MgPtZn (space group Imma) / DFT (PBEsol) / bulk modulus 129 GPa
Li5Ga4Al11O10N10 (space group Pmc21) / HSE06 hybrid DFT / theoretical band gap 3.95 eV
ZnGa2SnAs4 (space group I-42m) / r2SCAN+rVV10 / density 5.46 g/cm³ / energy above competing phases 6 meV/atom / cohesive energy 3.27 eV/atom
Ac2Si2S7 (space group P2_1/c) / r2SCAN meta-GGA / density 4.25 g/cm³ / energy above competing phases 15 meV/atom / cohesive energy 4.99 eV/atom
CsPt2Al2 (space group R-3m) / r2SCAN+rVV10 / volume 25.5 Å³/atom
K18Ni10Sn11O40 (space group P1) / r2SCAN+U / shear modulus 54 GPa / Young's modulus 138 GPa
Hf5CuGe3 (space group P63/mcm) / r2SCAN meta-GGA / formation energy -0.60 eV/atom
SrAgTe2 (space group P4/nmm) / r2SCAN meta-GGA / formation energy -0.99 eV/atom
Mg4CdTe5 (space group I4/m) / HSE06+D3 / theoretical band gap 0.63 eV
W2FeGe6 (space group Immm) / r2SCAN meta-GGA / density 10.68 g/cm³ / energy above competing phases 232 meV/atom / cohesive energy 4.65 eV/atom / states at Fermi level 0.25 per eV per atom
V5B12 (space group R-3m) / r2SCAN meta-GGA / formation energy -0.69 eV/atom
Y2Sc2O4(OH)2Se (space group R-3m) / G0W0 from r2SCAN / theoretical band gap by G0W0 3.25 eV
HgAlSiAs3 (space group C222) / r2SCAN+rVV10 / density 5.68 g/cm³ / energy above competing phases 84 meV/atom / cohesive energy 3.25 eV/atom
Li2Mg3Al2Te2Se5 (space group P-3m1) / r2SCAN meta-GGA (remark: without spin-orbit coupling) / theoretical band gap 0.21 eV
(150) V2MoO8 surface (space group Cmm2) / r2SCAN+rVV10 / ionization energy 8.73 eV
(110) ZnGa2SnN4 surface (space group Pmn2_1) / r2SCAN meta-GGA / ionization energy 5.93 eV
TaNbO4F2 (space group Pmmn) / r2SCAN+rVV10 / formation energy -3.17 eV/atom
ZnNiGeO4 (space group Imma) / r2SCAN+U / formation energy -1.72 eV/atom
YNbMoAl4 (space group I-4m2) / r2SCAN meta-GGA / net magnetic moment 0.00 μB/atom
Ac2RuRhGe2 (space group P-4m2) / DFT (PBEsol) / volume 22.9 Å³/atom
(100) Ag4SCl2 surface (space group Fd-3m) / HSE06, as a correction to r2SCAN+rVV10 (remark: the crystal distorts in a learned potential) / ionisation energy by HSE06 6.86 eV / electron affinity by HSE06 at the most stable face 5.03 eV
Na2MoO4 (space group Fd-3m) / r2SCAN meta-GGA / depth of the self-trapped electron's level 2.05 eV / electron self-trapping energy 0.93 eV / depth of the level of an electron self-trapped on Mo 2.05 eV
ScZr6N8 (space group Fm-3m) / r2SCAN meta-GGA / formation energy -1.90 eV/atom
LiBiS2 (space group Cmme) / r2SCAN meta-GGA / electronic permittivity by r2SCAN 9.35
Ca8Gd15AuO32 (space group R-3m) / HSE06 hybrid DFT / formation energy -3.15 eV/atom
Sc2Mg2Zr4Nb2Al9 (space group P-6m2) / r2SCAN meta-GGA / bulk modulus 109 GPa
InO(OH) (space group Pmn2_1), (010)-oriented surface / HSE06, as a correction to r2SCAN+rVV10 (remark: about 1.2 eV more on a face of like energy) / ionisation energy by HSE06 6.24 eV / electron affinity by HSE06 at the most stable face 2.52 eV
RbLi6(BO3)2F (space group Pnma) / r2SCAN meta-GGA / bulk modulus 55 GPa
Ba4Sr4Ca4H5F19 (space group P-42m) / HSE06 hybrid DFT / theoretical band gap 4.07 eV
Ag16Cd8Ge7RuS32 (space group P1) / r2SCANh / formation energy -0.46 eV/atom
LaPaAl8C8 (space group P-1) / r2SCAN meta-GGA / volume 12.4 Å³/atom
CsBa3I6 (space group P21/m) / r2SCAN+rVV10 / volume 47.7 Å³/atom